Compound  Space group  observed  Theory  Result
LaAuZn4Si2  P4/mmm  -  r2SCAN meta-GGA  mass density 7.43 g cm⁻³; formation energy ΔEcp relative to the most competing phases -19 meV/atom; cohesion energy 3.25 eV/atom; electronic density of states at the Fermi level N(EF) 0.20 per eV per atom
KHSO4 (monopotassium sulfate)  P21/m  KHSO4 (mercallite, Pbca): density 2.322 g/cm³  r²SCAN+rVV10  mass density 2.42 g cm⁻³; cohesion energy 4.23 eV/atom
Cs2HfTe2Se  Cmc21  -  r2SCAN meta-GGA  mass density 4.88 g cm⁻³; formation energy ΔEcp relative to the most competing phases 34 meV/atom; cohesion energy 3.80 eV/atom
BaMg4SnAs2  R-3m  -  vdW-DF-cx  mass density 3.97 g cm⁻³; formation energy ΔEcp relative to the most competing phases 18 meV/atom
Sc2GaAl  Cmcm  -  r2SCAN meta-GGA  mass density 3.98 g cm⁻³; cohesion energy 4.12 eV/atom; electronic density of states at the Fermi level N(EF) 0.633 per eV per atom
Li2Th2Co15  R-3m  -  r2SCAN meta-GGA  mass density 9.03 g cm⁻³; cohesion energy 4.55 eV/atom; electronic density of states at the Fermi level N(EF) 0.923 per eV per atom
LiBe2H5  C2221  -  DFT (PBE)  mass density 0.71 g cm⁻³; formation energy ΔEcp relative to the most competing phases 24 meV/atom; cohesion energy 2.69 eV/atom
Cu3VO4 (copper(I) orthovanadate)  I-42m  -  r²SCAN+U  mass density 5.52 g cm⁻³